Relaxed structures from a DFT study of Zr on Hf's site next to interstitial O in HfO2 (P21/c)

They can include metastable forms, forms that only their symmetry keeps from distorting, and reference structures, such as a clean host or a free molecule. Many lattices were held, and may come from another functional. Learned potentials proposed many of the starting structures, and made any amorphous part.

A supercell with the defect (47 Hf, 97 O and 1 Zr atoms, charge -1, net moment 1 μB), relaxed in HSE06:
145
Lattice="-4.2489 10.3633 -5.2169 4.2489 10.3633 5.2169 11.0918 -5.1816 -5.2374" pbc="T T T"
Zr 7.915 5.296 -8.959
O 6.22 6.483 -7.975
O 6.596 3.823 -7.706
O 6.668 9.01 -7.727
O 8.501 0.917 -7.058
O 8.551 6.068 -7.068
O 3.372 6.076 -7.047
O 8.489 11.236 -7.038
Hf 5.089 4.978 -6.77
Hf 5.095 10.125 -6.751
Hf 7.328 2.399 -6.292
Hf 7.325 7.52 -6.342
Hf 2.167 7.57 -6.297
O 9.028 -1.708 -6.031
O 3.908 3.481 -6.027
O 3.913 8.638 -6.022
O 9.026 8.638 -6.025
O 8.939 3.562 -5.795
O 10.878 -3.935 -5.388
O 5.757 6.442 -5.356
O 10.833 11.594 -5.359
O 5.76 1.271 -5.349
O 10.847 1.27 -5.343
O 0.635 6.417 -5.318
O 10.866 6.433 -5.313
O 5.745 11.613 -5.332
O 0.67 11.661 -5.336
O 6.207 3.935 -5.09
O 1.158 9.089 -5.106
O 6.231 9.098 -5.119
O -1.329 9.903 -5.05
O 8.064 1.681 -4.409
O 2.954 6.887 -4.427
O 8.075 6.863 -4.444
O 2.951 12.079 -4.412
O 8.053 12.071 -4.427
O -2.209 12.17 -4.38
Hf 4.656 7.985 -4.154
Hf -0.53 8.067 -4.182
Hf 9.801 -2.405 -4.145
Hf 4.651 2.816 -4.141
Hf 9.754 2.806 -4.08
Hf 9.772 7.982 -4.14
Hf -0.452 13.173 -4.13
Hf 4.656 13.168 -4.132
Hf 9.76 13.174 -4.133
Hf 6.877 0.202 -3.683
Hf 11.994 0.218 -3.708
Hf 1.744 5.419 -3.697
Hf 6.881 5.393 -3.686
Hf 11.992 5.402 -3.687
Hf 1.754 10.575 -3.702
Hf 6.876 10.57 -3.702
Hf 11.988 10.592 -3.719
Hf 6.868 15.777 -3.689
O 8.602 -0.903 -3.407
O 3.465 4.304 -3.404
O 3.483 9.488 -3.415
O 8.59 9.475 -3.412
O 3.487 14.681 -3.422
O 8.565 14.666 -3.424
O 8.565 4.285 -3.32
O -1.849 9.082 -2.96
O 5.322 1.343 -2.727
O 10.435 1.314 -2.711
O 0.193 6.549 -2.724
O 5.321 6.518 -2.736
O 10.421 6.516 -2.714
O 0.173 11.675 -2.725
O 5.317 11.694 -2.728
O 10.427 11.684 -2.747
O 5.29 16.883 -2.713
O 5.781 -1.328 -2.502
O 10.9 3.847 -2.483
O 0.662 3.863 -2.491
O 5.782 3.854 -2.49
O 5.791 9.028 -2.504
O 10.908 9.031 -2.503
O 0.661 9.067 -2.497
O 0.664 14.189 -2.499
O 5.779 14.217 -2.494
O 2.523 0.995 -1.915
O 7.636 0.869 -1.809
O 2.504 6.068 -1.817
O 7.62 6.07 -1.793
O 12.734 6.057 -1.821
O 2.502 11.234 -1.813
O 7.629 11.241 -1.83
O 2.439 16.317 -1.802
Hf 4.161 -0.18 -1.501
Hf -0.897 4.986 -1.523
Hf 4.217 4.967 -1.533
Hf 9.335 4.972 -1.499
Hf 4.218 10.149 -1.539
Hf 9.345 10.155 -1.535
Hf -0.901 15.31 -1.521
Hf 4.211 15.328 -1.518
Hf -0.894 10.087 -1.44
Hf 1.322 2.4 -1.088
Hf 6.456 2.373 -1.09
Hf 11.561 2.367 -1.08
Hf 1.317 7.557 -1.096
Hf 6.445 7.567 -1.082
Hf 11.562 7.565 -1.08
Hf 1.322 12.722 -1.082
Hf 6.451 12.746 -1.099
Hf 1.287 17.871 -1.133
O 3.197 18.694 -1.091
O 3.042 3.49 -0.785
O 8.163 3.468 -0.78
O 13.264 3.468 -0.81
O 3.033 8.654 -0.805
O 8.159 8.654 -0.798
O 3.044 13.804 -0.808
O 4.875 6.447 -0.125
O 9.991 6.454 -0.098
O 4.877 11.625 -0.13
O 0.236 3.942 0.118
O 5.36 3.936 0.108
O 10.47 3.929 0.118
O 0.244 9.089 0.145
O 5.343 9.114 0.099
O 10.468 9.112 0.108
O 0.244 14.278 0.123
O 5.347 14.284 0.114
O 0.227 19.412 0.105
O 7.196 12.089 0.749
O 2.065 17.25 0.731
O 2.073 6.898 0.789
O 7.168 6.923 0.824
O 12.319 6.891 0.781
O 2.075 12.076 0.805
Hf 3.783 7.996 1.066
Hf 8.888 8.018 1.104
Hf 3.782 13.175 1.081
Hf 6.014 5.386 1.512
Hf 6.006 10.612 1.496
O 2.623 4.329 1.811
O 2.612 9.486 1.815
O 7.727 9.547 1.773
O 2.609 14.682 1.809
O 4.433 6.519 2.482
O 4.427 11.704 2.475
O 4.933 9.039 2.719
Hf 3.363 10.146 3.699
